Crystal	Space group	Case	Functional	Remark	Result
HfSiO4	I41/amd	Ti on Hf's site next to a vacancy of O, charge +1, spin 1/2, about Cs symmetry, nucleus: Si with 4 O at 1.63 to 1.65 Å, 3.56 Å from the atom with the most spin	HSE06	the isotropic part lacks core polarization	eigenvalue of A(²⁹Si) closest to zero -5.87 MHz; ²⁹Si principal hyperfine coupling constant (intermediate in magnitude) -5.95 MHz; largest-magnitude principal value of the ²⁹Si hyperfine tensor -7.76 MHz
AlN	-	scandium incorporated on the aluminum sublattice adjacent to silicon incorporated on the aluminum sublattice, charge 0, spin 1/2, about C1 symmetry, nucleus: Al with 4 N at 1.87 to 1.90 Å, 5.32 Å from the atom with the most spin	HSE06	the isotropic part lacks core polarization	²⁷Al principal hyperfine constant Aii (smallest in magnitude) 32.4 MHz; ²⁷Al principal hyperfine constant Aii (middle in magnitude) 32.5 MHz; principal ²⁷Al hyperfine coupling of largest magnitude 36.1 MHz